Calculated properties

Task: estimate the PBEsol result for CdV2Te4 in C2/m, monoclinic.
Answer: lowest Γ-point phonon frequency excluding acoustic modes (imaginary reported as negative) 51.08 1/cm

Task: estimate the r2SCAN result for NbAu in P4/nmm, tetragonal.
Answer: lowest Γ-point phonon frequency excluding acoustic modes (imaginary reported as negative) 49.45 1/cm

Q: What does r2SCAN give for ordered In0.25Al0.75P0.75As0.25 in Pmm2, orthorhombic (at 4.5 GPa)?
A: The lowest Γ-point phonon frequency excluding acoustic modes (imaginary reported as negative) is 72.49 1/cm, the ⟨ε_∞⟩ is 7.926 and the orientationally averaged refractive index in the long-wavelength limit is 2.815.

Q: What does r2SCAN give for ordered Si0.5Ge0.5 in P-6m2, hexagonal (+2.4% shear strain between [0001] and [11-20])?
A: The lowest Γ-point phonon frequency excluding acoustic modes (imaginary reported as negative) is 66.81 1/cm.

Q: What does SevenNet-0 (machine-learned potential) give for TaTi3C2N2 in P4/mmm, tetragonal?
A: The lowest Γ-point phonon frequency excluding acoustic modes (imaginary reported as negative) is 118.1 1/cm.

Q: What does r2SCAN give for CdHgZn2S4 in R3m?
A: The lowest Γ-point phonon frequency excluding acoustic modes (imaginary reported as negative) is 24.76 1/cm.

Q: What does PET-OMAD-S (machine-learned potential) give for NaBrF2 in P63/mmc, hexagonal (at 12 GPa)?
A: The lowest Γ-point phonon frequency excluding acoustic modes (imaginary reported as negative) is -83.17 1/cm.

Task: estimate the BEEF-vdW result for Ta3Cu2 in I4/mmm, tetragonal.
Answer: lowest Γ-point phonon frequency excluding acoustic modes (imaginary reported as negative) 95.79 1/cm